Si2Se (space group Ama2, orthorhombic) by DFT (r2SCAN) => volumetric mass density 3.43 g cm⁻³, energy above the lowest-energy combination of other phases 204 meV/atom, cohesive energy (E_coh) 4.01 eV/atom
Al2Zn3Ba (space group P6/mmm, hexagonal) by DFT (r2SCAN) => modulus of rigidity (G) 32 GPa, tensile modulus 81 GPa
NbHfC2 (space group R-3m, rhombohedral) by r2SCAN, with independent particles => thin-film extinction coefficient (k) at λ = 365 nm 1.97, film n at 365 nm 3.15
CaFe2O4-type strontium yttrate by perturbation theory (r2SCAN) => ε∞ used in AMSET 3.9
CrCa3N3 (space group Cmcm, orthorhombic) by DFT (r2SCAN) => maximum local magnetic moment 0.71 μ_B, saturation magnetic polarisation Js 0.00 T, lowest energy among non-FM spin configurations, referenced to FM -23 meV per magnetic atom
Cu2CdGeTeS3 (space group Cm) by r2SCAN+rVV10 => incompressibility 72 GPa
TiTl2S4 (space group Pbca, orthorhombic) by DFT (r2SCAN) => incompressibility 26 GPa
U2Ge3Si3 (space group Pmmm, orthorhombic) by DFT (r2SCAN) => E_form -0.28 eV/atom
Zr2RuGa3 (space group P63/mmc) by DFT (r2SCAN) => volumetric mass density 8.17 g cm⁻³, energy above the lowest-energy combination of other phases 26 meV/atom, cohesive energy (E_coh) 5.02 eV/atom, density of states at the Fermi energy 0.53 per eV per atom
clinopyroxene calcium magnesium disilicate by DFT (r2SCAN) => highest directional κL at room temperature (r2SCAN) 10.47 W/(m K)
Ti5C4N (space group R-3m, rhombohedral) by r2SCAN+rVV10, for the best-conducting or the mean polarisation (remark: above a zero of ε1 at 1.15 eV that is too damped to count) => first plasmon energy Ep (best-conducting or mean polarisation) 12.21 eV
chalcopyrite CuBS2 by r2SCAN+rVV10 => volumetric mass density 4.13 g cm⁻³, energy above the lowest-energy combination of other phases -23 meV/atom, cohesive energy (E_coh) 4.60 eV/atom
SmLiS2 (space group R-3m, rhombohedral) by DFT (r2SCAN) (remark: 4f moments left out) => net spin moment 0.00 Bohr magnetons per atom
Hg3Pr7 (space group P6_3mc, hexagonal) by DFT (r2SCAN) (remark: 4f moments left out) => maximum local magnetic moment 0.38 μ_B, saturation magnetic polarisation Js 0.00 T, absolute value of the spin polarization at EF 0.00 %, lowest energy among non-FM spin configurations, referenced to FM -117 meV per magnetic atom
Li2Sn2Se3 (space group R-3m) by r2SCAN+rVV10 => modulus of rigidity (G) 27 GPa, tensile modulus 67 GPa
Ni5SrAs3 (space group Cmcm, orthorhombic) by DFT (r2SCAN) => modulus of rigidity (G) 57 GPa, tensile modulus 149 GPa